low-density amorphous structure of InGaZnO4 at 5.24 grams per cubic centimetre, O atom (bonded to 3 In and 1 Ga at 1.83 to 2.35 Å), non-defective cell, melt-quench realization 7 by r2SCAN with semicore states (remark: such values missed their lab check; a learned potential made the glass) -> oxygen-17 quadrupolar coupling C_Q -2.83 MHz